Within r2SCAN, ordered SrPt$_{2}$Ge$_{1.5}$Si$_{0.5}$ (space group P$\bar{4}$m2, No. 115) is found to have a DOS at E$_{F}$ of 0.41 per eV per atom.
Ti4Mn3Pt (space group Pmmm) was studied in r2SCAN, where its DOS at E$_{F}$ equals 0.45 per eV per atom.
InCu$_{3}$ (space group Pmmn, No. 59) was studied in r2SCAN, where its DOS at E$_{F}$ equals 0.30 per eV per atom.
Ga$_{9}$Hf$_{2}$Y (space group P4/mmm, No. 123) was studied in r2SCAN, where its DOS at E$_{F}$ equals 0.30 per eV per atom.